DFT results

1. restructured, hydroxylated tetragonal-phase SrTiO₃(001) slab, SrO-terminated, with OH bridging pairs of Sr and lattice OH, with 6.6 HCl per square nanometre adsorbed, A = 1.21 nm² per surface cell: r²SCAN+rVV10 (remark: a rebuilt layer, which a real surface needn't reach) pre-modification mean Bader charge, lifted surface Sr bonded to 4 added Cl 1.63 e, average Bader charge after modification on lifted surface Sr bonded to 4 added Cl 1.67 e, mean intact Sr–O back-bond length prior to modification for a raised surface Sr atom that binds 4 added Cl 2.532 angstrom, Sr–O bond length following modification, averaged over the intact back bonds of raised surface Sr bonded to 4 added Cl 2.514 angstrom
2. initially adsorbate-free monoclinic ZrO₂(001) (restructured, HF uptake of 16.8 molecules nm⁻²), A = 1.07 nm² per surface cell: r²SCAN+rVV10 (remark: a rebuilt layer, which a real surface needn't reach) pre-modification mean Bader charge of surface Zr that becomes bonded to 3 added F 2.62 e, average Bader charge on surface Zr atoms with 3 added F, after surface modification 2.77 e, initial mean bond distance to back-bonded O neighbours, intact bonds, for surface Zr that takes up 3 added F 2.153 angstrom, mean d(Zr–O) of intact back bonds, post-modification, surface Zr with 3 added F 2.154 angstrom
3. initially bare monoclinic WO3(001), after adsorbing 3.7 HF per nm², 1.08 nm² cell: r²SCAN+rVV10 pre-modification mean Bader charge of surface O that becomes bonded to 2 added H -0.80 e, average Bader charge on surface O atoms with 2 added H, after surface modification -1.21 e
4. initially bare NiSi(010) surface (Pnma, shortest axis b) at an adsorbed O coverage of 14.2 nm⁻², A = 1.13 nm² per surface cell: r²SCAN+rVV10 (remark: a rebuilt layer, which a real surface needn't reach; the starting surface has a lower form) pre-modification mean Bader charge of surface Si that becomes bonded to 3 added O 0.28 e, average Bader charge on surface Si atoms with 3 added O, after surface modification 2.57 e, initial mean bond distance to back-bonded Ni neighbours, intact bonds, for surface Si that takes up 3 added O 2.335 angstrom, mean d(Si–Ni) of intact back bonds, post-modification, surface Si with 3 added O 2.586 angstrom
5. initially bare Cu2O(111), after adsorbing 0.8 HCl per nm², 1.24 nm² cell: r²SCAN+rVV10 (remark: a rebuilt layer, which a real surface needn't reach; its electronic state is in doubt) pre-modification mean Bader charge of surface O that becomes bonded to 1 added H -1.08 e, average Bader charge on surface O atoms with 1 added H, after surface modification -1.14 e, initial mean bond distance to back-bonded Cu neighbours, intact bonds, for surface O that takes up 1 added H 1.796 angstrom, mean d(O–Cu) of intact back bonds, post-modification, surface O with 1 added H 1.906 angstrom
6. GaN(10-10), with one F on each top Ga and one H on each top N, after adsorbing 4.1 HF per nm², 0.99 nm² cell: r²SCAN+rVV10 (remark: a rebuilt layer, which a real surface needn't reach) pre-modification mean Bader charge of surface N that becomes bonded to 1 added H -1.63 e, average Bader charge on surface N atoms with 1 added H, after surface modification -1.48 e, initial mean bond distance to back-bonded Ga neighbours, intact bonds, for surface N that takes up 1 added H 1.936 angstrom, mean d(N–Ga) of intact back bonds, post-modification, surface N with 1 added H 1.943 angstrom
7. silver (100) surface, bare before adsorption, with 9.0 × 10¹⁴ O atoms/cm² adsorbed, A = 1.33 nm² per surface cell: r²SCAN+rVV10 (remark: a rebuilt layer, which a real surface needn't reach) pre-modification mean Bader charge of surface Ag that becomes bonded to 2 added O 0.00 e, average Bader charge on surface Ag atoms with 2 added O, after surface modification 0.42 e, ⟨d(Ag–Ag)⟩ of the intact back bonds before modification for surface Ag bonded to 2 of the added O atoms 2.879 angstrom, mean interatomic distance along intact Ag–Ag back bonds in the modified surface, for surface Ag binding 2 added O 2.945 angstrom
8. a rearranged form of bare β-Si3N4(0001), after adsorbing 18.7 H per nm², 1.50 nm² cell: r²SCAN+rVV10 (remark: a rebuilt layer, which a real surface needn't reach) pre-modification mean Bader charge of surface Si that becomes bonded to 1 added H 3.09 e, average Bader charge on surface Si atoms with 1 added H, after surface modification 3.13 e, initial mean bond distance to back-bonded N neighbours, intact bonds, for surface Si that takes up 1 added H 1.715 angstrom, mean d(Si–N) of intact back bonds, post-modification, surface Si with 1 added H 1.724 angstrom
9. niobium (110) surface, bare before adsorption, with 4.3 × 10¹⁴ H atoms/cm² adsorbed, A = 0.92 nm² per surface cell: r²SCAN+rVV10 pre-modification mean Bader charge of surface Nb that becomes bonded to 1 added H -0.10 e, average Bader charge on surface Nb atoms with 1 added H, after surface modification 0.11 e, ⟨d(Nb–Nb)⟩ of the intact back bonds before modification for surface Nb bonded to 1 of the added H atoms 2.827 angstrom, mean interatomic distance along intact Nb–Nb back bonds in the modified surface, for surface Nb binding 1 added H 2.834 angstrom
10. 4H-SiC(0001):H (1 ML H on the top Si layer) after substitution of 3.1 H nm⁻² by I, A = 0.98 nm² per surface cell: r²SCAN+rVV10 (remark: on the hexagonally stacked one of this polytype's two terraces) pre-modification mean Bader charge of surface Si that becomes bonded to 1 added I 2.87 e, average Bader charge on surface Si atoms with 1 added I, after surface modification 2.72 e, initial mean bond distance to back-bonded C neighbours, intact bonds, for surface Si that takes up 1 added I 1.879 angstrom, mean d(Si–C) of intact back bonds, post-modification, surface Si with 1 added I 1.873 angstrom
11. initially bare CoSi2(111), ending in a Si-Co-Si trilayer, after adsorbing 0.9 S per nm², 1.10 nm² cell: r²SCAN+rVV10 pre-modification mean Bader charge of surface Si that becomes bonded to 1 added S 0.41 e, average Bader charge on surface Si atoms with 1 added S, after surface modification 1.05 e, initial mean bond distance to back-bonded Co neighbours, intact bonds, for surface Si that takes up 1 added S 2.264 angstrom, mean d(Si–Co) of intact back bonds, post-modification, surface Si with 1 added S 2.289 angstrom
12. initially bare Rh(111), after adsorbing 1.3 F per nm², 0.75 nm² cell: r²SCAN+rVV10 (remark: its electronic state is in doubt; r2SCAN+rVV10's magnetism here may be an artefact) pre-modification mean Bader charge of surface Rh that becomes bonded to 1 added F -0.05 e, average Bader charge on surface Rh atoms with 1 added F, after surface modification 0.13 e, ⟨d(Rh–Rh)⟩ of the intact back bonds before modification for surface Rh bonded to 1 of the added F atoms 2.668 angstrom, mean interatomic distance along intact Rh–Rh back bonds in the modified surface, for surface Rh binding 1 added F 2.684 angstrom
13. initially bare hexagonal La₂O₃(0001) after adsorption of 7.5 HCl per nm², A = 1.20 nm² per surface cell: r²SCAN+rVV10 (remark: a rebuilt layer, which a real surface needn't reach) pre-modification mean Bader charge of surface La that becomes bonded to 1 added Cl 2.08 e, average Bader charge on surface La atoms with 1 added Cl, after surface modification 2.14 e, initial mean bond distance to back-bonded O neighbours, intact bonds, for surface La that takes up 1 added Cl 2.471 angstrom, mean d(La–O) of intact back bonds, post-modification, surface La with 1 added Cl 2.462 angstrom
14. gold (100) surface, bare before adsorption, with 17.8 × 10¹⁴ S atoms/cm² adsorbed, A = 1.34 nm² per surface cell: r²SCAN+rVV10 (remark: a rebuilt layer, which a real surface needn't reach) pre-modification mean Bader charge, lifted surface Au bonded to 2 added S 0.00 e, average Bader charge after modification on lifted surface Au bonded to 2 added S 0.19 e, mean interatomic distance r(Au–Au) in the intact back bonds before the surface is modified, for a lifted surface Au that goes on to bind 2 added S 2.894 angstrom, mean interatomic distance r(Au–Au) in the intact back bonds once the surface is modified, for a lifted surface Au with 2 added S attached 3.175 angstrom
15. originally adsorbate-free Si(100) with buckled dimer rows in p(2×2) order, with 13.5 S nm⁻² added by adsorption, A = 1.18 nm² per surface cell: r²SCAN+rVV10 (remark: a rebuilt layer, which a real surface needn't reach) pre-modification mean Bader charge, lifted surface Si bonded to 4 added S -0.02 e, average Bader charge after modification on lifted surface Si bonded to 4 added S 2.71 e
16. initially bare Si0.5Ge0.5(100), with buckled dimers (p(2×2)), after adsorbing 0.8 HF per nm², 1.23 nm² cell: r²SCAN+rVV10 (remark: one random arrangement of the alloy) pre-modification mean Bader charge of surface Si that becomes bonded to 1 added F 0.21 e, average Bader charge on surface Si atoms with 1 added F, after surface modification 1.12 e, initial mean bond distance to back-bonded Ge neighbours, intact bonds, for surface Si that takes up 1 added F 2.392 angstrom, mean d(Si–Ge) of intact back bonds, post-modification, surface Si with 1 added F 2.414 angstrom
17. HF-treated amorphous HfO₂ (bare before treatment, 15.1 HF/nm² adsorbed), A = 1.20 nm² per surface cell: r²SCAN+rVV10 (remark: a rebuilt layer, which a real surface needn't reach; one patch of a glass that a learned potential made) pre-modification mean Bader charge of surface O that becomes bonded to 2 added H -1.31 e, average Bader charge on surface O atoms with 2 added H, after surface modification -1.27 e, initial mean bond distance to back-bonded Hf neighbours, intact bonds, for surface O that takes up 2 added H 2.265 angstrom, mean d(O–Hf) of intact back bonds, post-modification, surface O with 2 added H 2.287 angstrom
18. molybdenum (100) surface, bare before adsorption, with 10.1 × 10¹⁴ H atoms/cm² adsorbed, A = 0.79 nm² per surface cell: r²SCAN+rVV10 (remark: r2SCAN+rVV10's magnetism here may be an artefact) pre-modification mean Bader charge of surface Mo that becomes bonded to 2 added H -0.10 e, average Bader charge on surface Mo atoms with 2 added H, after surface modification 0.37 e, ⟨d(Mo–Mo)⟩ of the intact back bonds before modification for surface Mo bonded to 2 of the added H atoms 2.713 angstrom, mean interatomic distance along intact Mo–Mo back bonds in the modified surface, for surface Mo binding 2 added H 2.843 angstrom
19. diamond (100) surface, initially bare with (2×1) symmetric dimers, with 7.9 × 10¹⁴ O atoms/cm² adsorbed, A = 1.01 nm² per surface cell: r²SCAN+rVV10 (remark: a rebuilt layer, which a real surface needn't reach; r2SCAN+rVV10's magnetism here may be an artefact) pre-modification mean Bader charge, lifted surface C bonded to 2 added O -0.04 e, average Bader charge after modification on lifted surface C bonded to 2 added O 1.67 e
20. initially bare anatase TiO2(001), after replacing 1.6 O per nm² by S, 1.28 nm² cell: r²SCAN+rVV10 (remark: the starting surface has a lower form) pre-modification mean Bader charge of surface Ti that becomes bonded to 1 added S 2.29 e, average Bader charge on surface Ti atoms with 1 added S, after surface modification 2.22 e, initial mean bond distance to back-bonded O neighbours, intact bonds, for surface Ti that takes up 1 added S 1.941 angstrom, mean d(Ti–O) of intact back bonds, post-modification, surface Ti with 1 added S 1.914 angstrom
21. F-exchanged Ge(100)-(2×1):H (one H per dimer atom) with 1.6 H per nm² converted to F, A = 1.28 nm² per surface cell: r²SCAN+rVV10 pre-modification mean Bader charge of surface Ge that becomes bonded to 1 added F 0.31 e, average Bader charge on surface Ge atoms with 1 added F, after surface modification 0.66 e, ⟨d(Ge–Ge)⟩ of the intact back bonds before modification for surface Ge bonded to 1 of the added F atoms 2.463 angstrom, mean interatomic distance along intact Ge–Ge back bonds in the modified surface, for surface Ge binding 1 added F 2.467 angstrom